First-principles data

DD-r²SCAN run on monoclinic hafnium(IV) oxide (space group P21/c), Al dopant on a Hf site (Al_Hf), spin state with total moment 2 μB for defect charge +1 and 1 μB for defect charge 0 (remark: the same atoms are lower as another defect) finished: mass-weighted displacement ΔQ between the charge states (+1/0) = 3.05 amu^½ Å, largest displacement of an atom between the charge states (+1/0) = 0.13 Å